HSE06 gives PbSeS (#10) a theoretical lowest direct bandgap of 1.245 eV.
r2SCAN gives RuPb2 intermetallic (#123) a theoretical band-gap energy of 0.00 eV.
MS-B86bl predicts that Ti3MoAl2 intermetallic (#164) (-1.5% uniaxial strain parallel to [0001]) (remark: doubtful: the cell may not be fully relaxed) has a uniaxial normal stress (compression negative) of -3.928 GPa.
r2SCAN gives Cs2CdSnTeSe3 (Cmm2) a volume per atom of 35.8 Å³ per atom.
optPBE-vdW predicts that the lead zinc sulfide PbZnS2 (#122) has a volume per atom of 24.6 Å³ per atom.
r2SCAN predicts that the zinc selenide ZnSe (#160) has an electron effective mass of 0.13 mₑ. Experiment gives ZnSe (F-43m) an electron mass of 0.16 m_e (298 K, density-of-states).
MACE-MPA-0 (machine-learned potential) gives Sc4AsSb2Bi (#10) an E_f of -0.95 eV atom⁻¹.
HSE06 gives TlCdSbBr6 (#149) a theoretical lowest direct bandgap of 3.448 eV and a reciprocal of the direction-averaged inverse hole effective mass of 1.551 mₑ.
HSEsol predicts that the scandium indium selenide ScInSe3 (#160) (lattice parameters set to YInSe3 values) has a theoretical lowest direct bandgap of 1.416 eV.
r2SCAN+D3(BJ) gives HfZr2SSe5 (#156) a volume per atom of 24.9 Å³ per atom.
r2SCAN+rVV10 gives Si (#221) (starting from the Pm-3m structure) an a-axis length of 2.523 Å, a density of 2.905 g/cc, a mean nearest-neighbor separation of 2.523 Å and a shortest Si nearest-neighbor distance of 2.523 Å. Measurements on Si (diamond, Fd-3m) find a density of 2.3296 g/cm³ (298 K, X-ray density).
MACE-MPA-0 (machine-learned potential) gives La2Ni3 intermetallic (#64) (+1% uniaxial strain parallel to [001]) a strain-induced change in total energy of 0.217 meV per atom and a uniaxial normal stress (compression negative) of 0.369 GPa.
r2SCAN gives the lithium indium nickel fluoride Li2InNiF8 (#65) (under an applied pressure of 9 GPa) a maximum site-projected spin moment of 0.887 Bohr magnetons.
SevenNet-l3i5+D3(BJ) (machine-learned potential) gives the lithium aluminum titanium selenide LiAlTiSe4 (#82) a G_Hill of 11.32 GPa, a Young's modulus E in the Hill approximation of 30.05 GPa, an elastic tensor component C11 of 37.86 GPa, an elastic tensor component C12 of 18.89 GPa, an elastic tensor component C13 of 27.29 GPa and an elastic tensor component C33 of 42.94 GPa.
r2SCAN predicts that Cs5CuO2Te (#123) has an electron effective mass of 0.56 mₑ.
LDA predicts that PtPdGeSi (#99) has an average DOS within approximately ±0.2 eV of the Fermi level of 0.170 states/eV per atom, a mean carrier speed at the Fermi energy of 8.126 10⁵ m/s, a G_Hill of 64.60 GPa, a Young's modulus E in the Hill approximation of 172.3 GPa, an elastic tensor component C11 of 199.2 GPa and an elastic tensor component C12 of 159.2 GPa.
PBEsol gives the magnesium zinc selenide MgZn5Se6 (#155) a strong-absorption onset (α = 10 μm⁻¹) of 2.388 eV, a power reflection coefficient at 589 nm of 28.02 %, a refractive index at a wavelength of 589 nm of 3.227, a k (589 nm) of 0.256, a refractive index at a wavelength of 193 nm of 1.925 and a k (193 nm) of 2.033.
r2SCAN gives Cu4I3Cl (#215) (biaxial ε_∥ = -1.5%, (001) plane) a density of 5.568 g/cc, a mean nearest-neighbor separation of 2.461 Å and a relative change in the (001) interplanar spacing of 2.251 %.
HSE06 gives LaPt (P63/mmc) an E_f of -1.25 eV atom⁻¹. Experimentally, LaPt (Cmcm) has a formation enthalpy of -199 kJ/mol, or -1.03 eV/atom (298 K, high temperature calorimetry).
rev-vdW-DF2 predicts that GaSCl (P21/m) has a volume per atom of 24.0 Å³ per atom.
GAM predicts that the scandium iron tin germanide Sc2FeSn4Ge2 (#139) (remark: doubtful) has an average DOS within approximately ±0.2 eV of the Fermi level of 0.427 states/eV per atom.
PBEsol gives Sn2TiO4 (P42/mbc) (-1.5% uniaxial strain along [110]) a volume per atom of 15.1 Å³ per atom.
MACE-MPA-0 (machine-learned potential) gives CrRu2Ir6 intermetallic (#12) (biaxial ε_∥ = -0.8%, (001) plane) a volume per atom of 13.9 Å³ per atom.
PBEsol gives the lithium tantalum oxide LiTaO2 (#194) a bulk modulus B of 173 GPa.
r2SCAN gives La4GePTe2 (Imma) (Imma order with 46% unlike pairs) an average DOS within approximately ±0.4 eV of the Fermi level of 0.329 states/eV per atom and a total-energy difference E − E(ordered P2/m) of 2.292 meV per atom.
evGW0@r2SCAN gives C2F4 (#14) (under an applied pressure of 2 GPa) a theoretical band-gap energy of 9.32 eV.
PBEsol+DMFT gives ZrIrCo4 (F-43m) (+1.5% uniaxial strain along [001], other dimensions held) a largest long-lived d-shell local moment in the paramagnetic state of 0.680 Bohr magnetons, a maximum short-time (τ = 0) d-shell moment of 1.568 Bohr magnetons and a mass enhancement factor of 1.935.
HSE12s gives BaEu2Cu6Al3 (C2/m) (+3.6% biaxial strain in the (010) plane, other dimensions held) a net spin moment of 1.27 Bohr magnetons per atom.
HSE06+D3 predicts that the aluminum gallium selenide AlGaSe2 (#8) has a density of 4.181 g/cc, a mean nearest-neighbor separation of 2.436 Å, an a-axis length of 6.519 Å, a lattice constant b of 11.29 Å, a cell parameter along the c axis of 8.529 Å and a ∠(a, c) of the conventional cell of 104.8 degrees.
rMS-RPBEl gives UPd4Al (F-43m) (remark: doubtful: a missing or small moment may come from starting with too little spin, or none) an average DOS within approximately ±0.2 eV of the Fermi level of 2.695 states/eV per atom.
PBEsol predicts that MnCr3Pt12 intermetallic (#229) has a volume per atom of 14.4 Å³ per atom.
r2SCAN gives AgCu3Al6 intermetallic (#156) an average DOS within approximately ±0.2 eV of the Fermi level of 0.226 states/eV per atom.